DFT results

Compound & Symmetry & System & Functional & Remark & E$_{form}$ [eV] \\
\hline
beta-UCdO$_{4}$ & - & V$_{\mathrm{Cd}}^{0}$, 24-atom cell, from the pure elements & PBEsol & - & 5.2 \\
Hf$_{5}$NbRu$_{6}$ & Immm & V$_{\mathrm{Hf}}^{0}$ (site 2 of 3), 24-atom cell, from the pure elements & HSE06 & doubtful: it includes the strain energy of another functional's geometry & 3.6 \\
Hf$_{4}$SSe$_{6}$Te & P3m1 & V$_{\mathrm{Se}}^{0}$ (site 1 of 6), 36-atom cell, from the pure elements & optB88-vdW & doubtful: it includes the strain energy of another functional's geometry & 3.7 \\
CuAl4 & I4/mmm & neutral O interstitial, 25-atom cell, Al-rich & PBEsol & - & -3.4 \\
MgScAlO$_{4}$ & Imma & Sc$_{\mathrm{Al}}^{0}$, 28-atom cell, from the pure elements & PBEsol & - & -1.0 \\
Hf$_{5}$Mo$_{5}$Ge$_{6}$ & P321 & Mo$_{\mathrm{Hf}}^{0}$ (8-fold site), 32-atom cell, from the pure elements & PBEsol & - & 0.9 \\
Zr2PtPdAl2 & P-6m2 & neutral Pt vacancy, 36-atom cell, from the pure elements & MS1 & doubtful: it includes the strain energy of another functional's geometry & 3.4 \\
Sc$_{3}$Ru$_{2}$Ir & P4/mmm & Ru$_{\mathrm{Sc}}^{0}$ (next to 4 Ir and 4 Ru), 24-atom cell, from the pure elements & r2SCAN & doubtful & 2.4 \\
TiVGe & I4/mmm & Ti$_{\mathrm{Ge}}^{0}$, 30-atom cell, from the pure elements & HSE06 & doubtful: it includes the strain energy of another functional's geometry & 3.8 \\
Rh$_{2}$Cu & P-3m1 & V$_{\mathrm{Rh}}^{0}$, 27-atom cell, Rh-rich & HSE06 & doubtful: it includes the strain energy of another functional's geometry & 1.7 \\
Ca$_{2}$Mn$_{2}$O$_{2}$SSe & P1 & V$_{\mathrm{Se}}^{0}$, 32-atom cell, from the pure elements & HSE06 & - & 3.9 \\
TiMnFe$_{4}$ & F-43m & V$_{\mathrm{Ti}}^{0}$, 24-atom cell, from the pure elements & r2SCAN & doubtful & 5.2 \\
carborundum & Amm2 & Si$_{\mathrm{C}}^{0}$ (next to 1 C), 48-atom cell, C-rich & r²SCAN+rVV10 & doubtful: the cell isn't fully relaxed & 0.9 \\
Na2SnF6 & P42/mnm & neutral Na interstitial, 36-atom cell, from the pure elements & r2SCAN & doubtful & -0.1 \\
HfRhPdSn & F-43m & V$_{\mathrm{Hf}}^{0}$, 32-atom cell, from the pure elements & HSE06 & doubtful: it includes the strain energy of another functional's geometry & 2.5 \\
YSc$_{3}$In$_{2}$N$_{6}$ & P-3m1 & H$_{\mathrm{i}}^{0}$, 36-atom cell, from the pure elements & HSE06 & doubtful: it includes the strain energy of another functional's geometry & 1.5 \\
chalcopyrite silver thioaluminate & - & V$_{\mathrm{Al}}^{0}$, 40-atom cell, from the pure elements & LDA & doubtful: it includes the strain energy of another functional's geometry & 6.0 \\
In4Ga4As3Sb5 & P1 & neutral Ga vacancy (site 2 of 4), 32-atom cell, from the pure elements & WC & doubtful: it includes the strain energy of another functional's geometry & 2.2 \\
KAg$_{3}$CdC$_{6}$N$_{6}$ & P312 & H$_{\mathrm{i}}^{0}$, 34-atom cell, from the pure elements & LDA & doubtful: it includes the strain energy of another functional's geometry & 1.3 \\
diarsenic tritelluride & - & As$_{\mathrm{Te}}^{0}$ (6-fold site) in a sheet, 35-atom cell, As-rich & WC & doubtful: it includes the strain energy of another functional's geometry & 1.3 \\
Ga$_{6}$AlAs$_{7}$ & R3 & V$_{\mathrm{As}}^{0}$ (site 3 of 3), 42-atom cell, from the pure elements & r2SCAN & - & 3.9 \\
ZrTi$_{3}$Te$_{8}$ & - & V$_{\mathrm{Ti}}^{0}$ in a sheet, 36-atom cell, from the pure elements & r2SCAN & doubtful & 4.3 \\
V$_{3}$C$_{2}$ & R-3c & H$_{\mathrm{i}}^{0}$, 40-atom cell, V-rich & HSE06 & doubtful: it includes the strain energy of another functional's geometry & 0.0 \\
Sc$_{3}$NiGa$_{3}$Si$_{2}$ & P31m & V$_{\mathrm{Si}}^{0}$, 27-atom cell, from the pure elements & HSE06 & doubtful: it includes the strain energy of another functional's geometry & 1.3 \\